formula, symmetry, system, method, remark, result
YSi3, "I4/mmm, No. 139", -, DFT (r2SCAN), -, density of states within about 0.4 eV of the Fermi energy 0.352 states/eV per atom
Fe2CoNi, "Pmmm, No. 47", -, vdW-DF2, -, calculated E_g 0.0 eV
CsRbPb2Bi2, Imm2, "(010) surface, 10.5 Å film", DFT (PBEsol), -, surface energy per unit area 0.2 J/m²
Cs2TcCl4I2, "I4/mmm, No. 139", "neutral cesium-site vacancy, 36 atoms per supercell, pure elements as reference", DFT-LDA, doubtful: it includes the strain energy of another functional's geometry, defect formation enthalpy ΔH_f 4.1 eV
SrBi2Al2O7, "R32, No. 155", "substitutional silicon impurity at the aluminum site, 1 in every 8 substituted", DFT (r2SCAN), -, largest local spin magnetic moment μ_spin 0.022 Bohr magnetons
HBiSe2O6, Cmc21, "sheet, 1 layer", HLE16, doubtful, conduction band minimum below the vacuum level 4.2 eV
Zr3Se4 (0 0 1), "C2/m, No. 12", 11.8 Å thick film, DFT (PBEsol), -, workfunction 4.8 eV
FeCo4Pd3B8, "P1, No. 1", -, hybrid DFT (HSE06), -, formation energy from the elements 0.1 eV atom⁻¹